Calculated properties

Q: What does PBEsol give for orthorhombic LaY₂Cd (Pmm2)?
A: The average DOS within approximately ±0.2 eV of the Fermi level is 1.217 states/eV per atom, the average band velocity magnitude at EF is 2.348 10⁵ m/s, the modulus of rigidity (Hill average) is 22.93 GPa, the Hill Young's modulus EH is 58.40 GPa, the directionally averaged bare plasma frequency is 2.788 eV and the (ρλ)_avg over directions is 18.95 10⁻¹⁶ Ω m².

Task: estimate the PET-MAD-S 1.6+D3(BJ) (machine-learned potential) result for monoclinic BClBrI (P2₁/m).
Answer: ΔEf -0.77 eV per atom

Task: estimate the PET-OMat-S (machine-learned potential) result for monoclinic Ta₂CrMn₂Fe (C2/m).
Answer: frequency of the lowest Γ-point optical mode (negative values denote imaginary frequencies) 123.7 cm^-1

Q: What does r2SCAN give for monoclinic AgCuCdGeSe₂S₂ (C2)?
A: The average distance d_avg from Se to the 4 nearest atoms is 2.527 Å and the average distance d_avg from S to the 4 nearest atoms is 2.413 Å.

Q: What does r2SCAN give for cubic Sn₂C (Fm3̄m)?
A: The frequency of the lowest Γ-point optical mode (negative values denote imaginary frequencies) is -148.7 cm^-1.

Q: What does vdW-DF3-opt1 give for CrB-type YGe (Cmcm) (+1.6% biaxial strain parallel to (001))?
A: The atomic volume is 22.6 Å³/atom.

Q: What does HSE12s give for tetragonal AgTl₂AsTe₂ (I4̄m2)?
A: The calculated E_gap is 0.00 eV.

Q: What does PBEsol give for ScAlGa (I4/mmm)?
A: The room-temperature resistivity is 17.8 micro-ohm cm.

Q: What does r2SCAN+rVV10 give for tetragonal Sr₄PbSe₅ (I4/m)?
A: The calculated E_gap is 2.49 eV.

Q: What does PBEsol give for tetragonal BeZn₃Te₄ (P4̄m2)?
A: The frequency of the lowest Γ-point optical mode (negative values denote imaginary frequencies) is 48.37 cm^-1, the average lattice thermal conductivity at room temperature is 14.96 W/(m·K), the 300 K lattice thermal conductivity (LTC) transverse to the c axis is 16.06 W/(m·K), the c-axis κ_lat at room temperature is 12.75 W/(m·K) and the average κL at room temperature (isotopically pure) is 15.61 W/(m·K).

Q: What does HSE06 give for cubic ZrCoNiZn (F4̄3m)?
A: The atomic volume is 13.7 Å³/atom.

Q: What does HSE06 give for tetragonal Sn₄CdTe₅ (I4/m)?
A: The ΔEf is -0.29 eV per atom.

Task: estimate the PBEsol result for rhombohedral Hf₂Cr₃Mn (R3̄m).
Answer: frequency of the lowest Γ-point optical mode (negative values denote imaginary frequencies) 160.8 cm^-1

Q: What does HSE06 give for cubic Rb₂LiSb (F4̄3m)?
A: The atomic volume is 34.3 Å³/atom.

Task: estimate the SCAN result for trigonal LaTiBiO₆ (P312).
Answer: electron band mass 0.62 m_e

Q: What does LDA give for NaSbSSe (R3m)?
A: The atomic volume is 23.3 Å³/atom.

Task: estimate the PET-OMat-S (machine-learned potential) result for monoclinic Sc₂YGaN₄ (C2/m).
Answer: atomic volume 12.0 Å³/atom

Task: estimate the r2SCAN+rVV10 result for monoclinic K₂Cd₂OSe₂ (C2/m) (+3% biaxial strain parallel to (010)).
Answer: atomic volume 25.7 Å³/atom

Task: estimate the r2SCAN result for tetragonal GaAl₂P₂Sb (I4̄m2) (pressurized to 3 GPa).
Answer: frequency of the lowest Γ-point optical mode (negative values denote imaginary frequencies) 83.22 cm^-1, average lattice thermal conductivity at room temperature 31.12 W/(m·K), 300 K lattice thermal conductivity (LTC) transverse to the c axis 36.08 W/(m·K) and average κL at room temperature (isotopically pure) 32.06 W/(m·K)

Q: What does HISS give for YSc3In2N6 (P3m1)?
A: The calculated Eg (direct) is 2.555 eV, the direction-averaged hole mass mh (harmonic mean) is 0.411 m_e, the modulus of rigidity (Hill average) is 139.0 GPa, the Hill Young's modulus EH is 342.4 GPa, the second-order elastic constant C11 is 419.4 GPa and the second-order elastic constant C12 is 120.3 GPa.

Q: What does r2SCAN+rVV10 give for cubic MgScZnSn (F4̄3m)?
A: The average DOS within approximately ±0.2 eV of the Fermi level is 0.659 states/eV per atom and the average band velocity magnitude at EF is 5.712 10⁵ m/s.

Q: What does r2SCAN give for monoclinic Cs₂NaInI₄ (P2/m) (remark: doubtful)?
A: The direction-averaged hole mass mh (harmonic mean) is 1.044 m_e.

Task: estimate the LDA result for trigonal CaAg₂SeTe (P3m1) (using the SrAg₂SeTe cell parameters) (remark: doubtful: the gap is so narrow that the bands may be crossed or inverted).
Answer: calculated E_gap 0.12 eV

Q: What does TM give for monoclinic Cs₂Al₂N₂S (C2/m)?
A: The atomic volume is 20.3 Å³/atom.

Task: estimate the LDA result for orthorhombic Li₂MgCl₂Br₂ (Cmmm) (remark: doubtful).
Answer: direction-averaged hole mass mh (harmonic mean) 0.862 m_e

Q: What does N12 give for orthorhombic ordered KTa₀.₅Nb₀.₅O₃ (Imm2) (-1% biaxial strain parallel to (010)) (remark: doubtful: the cell's symmetry or starting geometry may have kept it from a lower structure)?
A: The relative permittivity εr (electronic contribution, averaged over directions) is 5.819.

Task: estimate the HSE03 result for monoclinic HgCd₂SSe₂ (Cm).
Answer: atomic volume 28.0 Å³/atom

Q: What does PBEsol give for tetragonal Hf₃AgCu₂ (P4/mmm)?
A: The frequency of the lowest Γ-point optical mode (negative values denote imaginary frequencies) is 59.40 cm^-1.

Q: What does optB86b-vdW give for trigonal Hf₂Ti₂CN₃ (P3̄m1)?
A: The average DOS within approximately ±0.2 eV of the Fermi level is 0.311 states/eV per atom.

Q: What does PBEsol+D3(BJ) give for monoclinic BiSb₃Se₂Te₄ (Pm)?
A: The atomic volume is 28.7 Å³/atom.

Q: What does PBEsol give for rhombohedral Ga₂O₃ (R3̄)?
A: The calculated Eg (direct) is 2.920 eV.
Measurements on Ga2O3 (β, C2/m) find a smallest direct gap of 4.9 eV (ARPES).

Q: What does PBEsol give for tetragonal La₄AgAl (P4/mmm)?
A: The average DOS within approximately ±0.4 eV of the Fermi level is 1.107 states/eV per atom.